DFT results

formula; symmetry; system; method; remark; result
Co(CO)₄ on Co/Si-terminated CoSi(100) with 12.8 preadsorbed H atoms/nm²; -; lateral cell area: 1.17 nm²; rev-vdW-DF2; "the layer rearranges into a higher form than its reference, and a lower one may exist; it may split as it lands"; "net adsorbate charge (Bader partitioning of the electron density) -0.86 e; work function change upon adsorption, ΔΦ 0.26 eV; harmonic ν_max of the adsorbate 2046 cm⁻¹"
single Ta atom adsorbed on clean NiAl(110); -; before reaction with the surface; r2SCAN+rVV10; this method missed its lab check; single-atom adsorption strength relative to the gas-phase atom (higher = more strongly bound) 5.30 eV
a-Ga₂O₃; -; "O atom (bonded to 3 Ga; 3.43 Å from the defect) at an O vacancy (charge +2; the missing O was bonded to 3 Ga; nearest metals Ga at 1.9 Å, Ga at 1.9 Å, Ga at 2.0 Å, Ga at 3.1 Å and Ga at 3.2 Å)"; DFT-r2SCAN; "such values missed their lab check; a learned potential made the glass"; "C_Q (e²qQ/h) of ¹⁷O 4.26 MHz; electric-field-gradient (EFG) asymmetry η 0.33"
gas-phase ligand exchange Mo((CH3)3CN)2Cl2 + AlH3 → MoH((CH3)3CN)2Cl + AlH2Cl; -; -; r2SCAN-D4//ωB97X-D3(BJ); not checked against measurements; singlet TS enthalpy at 298 K with respect to the isolated reactants (step 2 of 2) -101.9 kJ/mol
α-cristobalite SiO2(101) with 4.9 single silanols per nm²; -; "reaction O-Zr(C5H5)(NMe2)2* + NH3 → O-Zr(NH2)(NMe2)2* + CpH (co-reactant's ligand exchange; following O-H* + ZrCp(NMe2)3 → O-Zr(C5H5)(NMe2)2* + HNMe2; the grafted Zr is bonded to one O of the surface), 1.63 nm² cell"; HSE06-D3(BJ)//r2SCAN+rVV10; not checked against measurements; "pre-reaction adsorption energy (negative = energetically favorable) -0.67 eV; final-state energy with the by-product desorbed, referenced to the isolated reactants 1.13 eV; reaction energy from separated reactants to separated products at the most favorable site found 1.06 eV; reaction energy ΔE_r before product desorption, referenced to the separated reactants 0.57 eV; ΔE for desorption of the volatile product 0.56 eV"
interstitial H in amorphous In-Sn-Zn oxide (In:Sn:Zn = 1:1:1); -; mean over 4 sites with 1 In + 1 Sn + 1 Zn around the hydroxyl's O, Fermi level at the conduction band minimum, against ½H2; DFT-HSE06; "a learned potential made the glass; not checked against measurements"; formation energy at charge +1 -1.07 eV
amorphous Ga-Zn-O with Ga:Zn = 1:1; -; "H atom (neighbours Ga at 1.59 Å (which has 3 O), Zn at 2.18 Å (3 O); nearest O at 2.81 and 2.85 Å) at an O vacancy holding one H (charge -1; as H on metal; the missing O was bonded to 2 Ga and 1 Zn; nearest metals Ga at 1.9 Å, Zn at 2.1 Å, Ga at 2.6 Å, Zn at 3.0 Å and Zn at 3.1 Å)"; DFT-r2SCAN; "such values missed their lab check, which had only other elements; a learned potential made the glass; metals trap two of the electrons"; "²H C_Q 0.070 MHz; electric-field-gradient (EFG) asymmetry η 0.08"
amorphous Ga-Zn-O with Ga:Zn = 1:2; -; "O atom (bonded to 2 Ga and 1 Zn; to 2 Ga and 2 Zn without the defect; 3.90 Å from the defect) at an O vacancy holding one H (charge -1; as H on metal; the missing O was bonded to 1 Ga and 3 Zn; nearest metals Zn at 1.3 Å, Ga at 1.7 Å, Zn at 2.0 Å, Zn at 2.1 Å and Zn at 3.2 Å)"; LAK on r2SCAN geometries; "such values missed their lab check; a learned potential made the glass; it may ionize in a larger cell; metals trap two of the electrons, and in HSE06 such forms are almost never as stable as charge +1"; C_Q (e²qQ/h) of ¹⁷O 4.42 MHz
reaction Ni(tmeda)Cl2* + Al(CH3)3* → Ni(tmeda)Cl* + Al(CH3)3Cl* on Ni(111); -; tmeda: tetramethylethylenediamine; harmonic transition-state theory on RPBE//rev-vdW-DF2; "a bond is so stretched that an adsorbate may be little more than its pieces; the path may rise further; only an estimate, as no saddle converged"; log10(k_rev/s⁻¹) at 300 °C, per site at unit coverages 6.5
(111)-oriented silicon passivated with one hydrogen atom on each topmost atom; -; ordered monolayer of the alkene C8H7F9 (Si-H* + R-CH=CH2 → Si-CH2CH2R*, R = 1H,1H,2H,2H-perfluorohexyl), molecular coverage 3.13 nm⁻², 2 per periodic cell; BEEF-vdW on rev-vdW-DF2 geometries; "this kind of calculation missed its lab check; such changes were mostly too negative"; work function change upon coating (vacuum level shift, no band bending) 0.33 eV
reaction Ni(CH2CHCH2)(Cp)* → Ni(CH2CHCH)(Cp)* + H* on Ni-terminated δ-Ni2Si(100) (axes b < a < c) precovered with 7.6 H per nm²; -; lateral cell area: 1.05 nm²; harmonic transition-state theory on RPBE//rev-vdW-DF2; "the barrier may be too high, as the path starts above the reactants' lowest state; the layer rearranges into a higher form than its reference, and a lower one may exist; may be too fast, as any rise to the separated fragments isn't counted"; log10 of the reactive sticking coefficient at 300 °C, neglecting site blocking by the layer -17.5
bare Ti(0001) substrate; -; ordered monolayer of the phosphonic acid C12H27O3P (R-PO(OH)2 → RPO3H* + ½ H2, R = dodecyl); optB88-vdW on rev-vdW-DF2 geometries; "not checked against measurements; r2SCAN+rVV10's magnetism here may be an artefact; a small difference, which magnifies errors; at one density or more, a packing that reacted further is lower, so the layer may not last; at one density or more, without spin, though the layer may be magnetic"; energy change per molecule added on taking the packing density from 3.37 to 3.85 per nm² (negative if energy is released) -4.8 eV
ScAl; Pm3̄m, No. 221; vacancy-assisted Ti migration, occupying the Sc lattice site, associated with a missing Sc atom; RPBE on r2SCAN geometries; "the same calculation in r2SCAN missed its lab check; the whole cell distorts, so it may depend on the cell's size"; E_a for diffusion at constant c_v 1.40 eV
interstitial O near the interface of SiO2 on the polar faces of 4H-SiC; -; 0.7 Å into the amorphous SiO2 from interface 1, the Si face, (0001), of 4H-SiC against SiO2, bonded to 1 C + 1 Si at charge +2, bonded to 1 Si at charge -2; DFT-HSE06; "one site in one model; this method missed its lab check"; C1̄3 A_iso for the atom with the most unpaired spin in the -1 charge state 96.1 MHz
adlayer of Cp on Si/Ti-terminated C54-TiSi2(131) (axes a < b < c); -; lateral cell area: 1.84 nm²; r2SCAN+rVV10//rev-vdW-DF2; "not checked against measurements; a forced packing, past saturation"; adsorbate formation energy averaged over the layer, 5.4 nm⁻², with chemical potentials set by CH₄(g) and H₂(g) 6.42 eV
gallium mononitride (GaN); -; Ca replacing Ga complexed with P replacing N (Ca_Ga–P_N), q = 0, S = 1/2, approximately C_3v symmetry; DD-PBE0 on HSE06 geometries; -; "N↑ − N↓ summed over all Ca atoms 0.08 electrons; N↑ − N↓ summed over all Ga atoms 0.03 electrons; N↑ − N↓ summed over all N atoms 0.28 electrons; N↑ − N↓ summed over all P atoms 0.61 electrons"